First-principles data

Formula & Space group & Functional & Remark & Energy of mixing from Sn2PbSi and Sn2PbC in the I-42d structure [meV/atom] \\
\hline
Sn4Pb2SiC & I-4 & MS2 & doubtful: it includes the strain energy of another functional's geometry & 2.728 \\